Simulation summary

formula; symmetry; system; method; remark; hole conductivity effective mass (directional harmonic mean) [m_e]
Pb4 S1 Se1 Te2; Pmm2, no. 25; biaxially strained by +0.8% in the (001) plane; optB86b-vdW; -; 0.132
Ge5SiN8; F-43m; -; GLLB-SC; doubtful; 0.807
diindium trioxide; Pnma, no. 62; -; DFT-PBE; doubtful: the gap is so narrow that the bands may be inverted; 3.629
Bi2 Ge2 Te5; Cm, no. 8; -; GLLB-SC; -; 0.279
Al2 Ga1 In1 O6; R3, no. 146; -; DFT-PBE; doubtful; 1.753
Al1 O7 V1 Y2; Cm, no. 8; -; SCAN; doubtful; 5.990
TiSi6C7; R3m; -1.5% biaxial strain in the (0001) plane; GFN1-xTB (tight binding); doubtful: the gap is so narrow that the bands may be inverted; 1.395
Al4 As2 P1 Sb1; Pm, no. 6; +2.4% [001] uniaxial strain; PBE+D3(BJ); doubtful; 0.382
Cu2 K1 Nb1 Se4; Ama2, no. 40; -; DFT-PBE; doubtful; 0.918
Ge1 O4 Ti1; Cmmm, no. 65; at the lattice parameters of GeSiO4; DFT-PBEsol; -; 1.404
KCaCO3F; P-6m2; -; vdW-DF-cx; doubtful; 1.582
Ge1 O8 Si2 Ti1; P-1, no. 2; 16 GPa; DFT-PBEsol; -; 1.400